{"formula": "clean Ru(0001)", "case": "reaction [C2H3O2]* + Ru(PhEt)(Et-chd) → [C2H3O2]Ru(PhEt)* + Et-chd (Ru(PhEt)(Et-chd) = (1-ethyl-1,4-cyclohexadiene)(ethylbenzene)ruthenium) at a full inhibitor layer of acetic acid (bound by AcOH → C2H3O2* + ½ H2; 7.6 per nm²), less one molecule per cell,, 1.57 nm² surface unit cell", "xc": "r²SCAN+rVV10", "remark": "not checked against measurements", "reaction energy from the separated reactants to the separated products [eV]": 2.00}
{"formula": "gas-phase dissociation InMe2Et → InMe2 + C2H5", "xc": "r²SCAN-D4//ωB97X-D3(BJ)", "remark": "not checked against measurements", "0 K bond dissociation energy [eV]": 2.16}
{"formula": "a-InGaZnO4 model prepared by cooling at 3 K/ps", "case": "Zn atom (bonded to 4 O; 3.31 Å from the defect) at an O vacancy holding one H (charge -1; as H on metal; the missing O was bonded to 1 In, 1 Ga and 2 Zn; nearest metals Zn at 1.6 Å, Zn at 1.9 Å, Ga at 2.2 Å, In at 2.6 Å and Ga at 3.0 Å)", "xc": "DFT (r2SCAN)", "remark": "such values missed their lab check; a learned potential made the glass; metals trap two of the electrons, and in HSE06 such forms are almost never as stable as charge +1; the sign means little, as η is near 1", "⁶⁷Zn quadrupole coupling C_Q (eQV_zz/h) [MHz]": 25.1, "quadrupolar asymmetry parameter ηQ": 0.91}
{"formula": "the reaction SiCl3I* → SiCl3* + I* on Si-terminated NiSi2(111)", "xc": "harmonic transition-state theory on optB88-vdW//rev-vdW-DF2", "remark": "the same calculation in rev-vdW-DF2 missed its lab check on barriers", "base-10 logarithm of the forward reaction rate constant in s⁻¹ at 200 °C": 7.9, "base-10 logarithm of the forward reaction rate constant in s⁻¹ at 300 °C": 8.7, "base-10 logarithm of the forward reaction rate constant in s⁻¹ at 400 °C": 9.2, "common logarithm of the rate constant of the back reaction in s⁻¹ per site, at 300 °C and unit coverages": -2.1, "log10 of the reaction probability per incident gas molecule at 300 °C": -3.0}
{"formula": "methylated a-SiO2 (SiOCH model) with 2.8 Si-CH3 and 1.4 OH per nm²", "case": "reaction C2H3O2* + NH3 → AcOH + NH2* at a full inhibitor layer of acetic acid (bound by AcOH + OH* → C2H3O2* + H2O; 0.7 per nm²), 1.45 nm² periodic slab, gas held at 10 Pa", "xc": "transition-state theory on HSE06-D3(BJ)//r²SCAN+rVV10", "remark": "r2SCAN+rVV10 missed its lab check on layers' densities and losses; one patch of a glass that a learned potential made; the slab may have a lower form", "Arrhenius activation energy for reaction from the adsorbed state (250 °C) [eV]": 0.57, "base-10 logarithm of the unimolecular rate constant from the adsorbed state in s⁻¹ at 250 °C": 7.0, "log10(k_−1/s⁻¹) for the reverse step at 250 °C": 8.3, "log10 of the reactive sticking probability at 250 °C": -7.7}
{"formula": "elemental silicon", "sg": "No. 227", "case": "ordered substitutional alloy with Sn occupying 1/8 of the Si sites, cell formula Si7Sn, SG P-43m, charge 0, shear plane (111), shear direction [11-2], other σij = 0", "xc": "RPBE", "Cauchy shear stress at 1.4% shear strain [GPa]": 0.64, "Cauchy shear stress at 3.5% shear strain [GPa]": 1.57, "Cauchy shear stress at 7% shear strain [GPa]": 2.95, "Cauchy shear stress at 10.5% shear strain [GPa]": 4.08, "Cauchy shear stress at 14% shear strain [GPa]": 4.96, "Cauchy shear stress at 17.5% shear strain [GPa]": 5.58}
{"formula": "gas-phase reaction ZnCl(SMe) → ZnCl + SMe", "xc": "ωB97M(2)//PBE0-D3(BJ)", "remark": "not checked against measurements", "bond dissociation enthalpy at 298 K [kJ/mol]": 320.2}
{"formula": "surface reaction CH3NHCCH2_ads → CH2CNHCH2_ads + H_ads on single-crystal Ni(111)", "xc": "optB88-vdW//rev-vdW-DF2", "remark": "the same calculation in rev-vdW-DF2 missed its lab check", "activation energy from the adsorbed reactant [eV]": 0.95}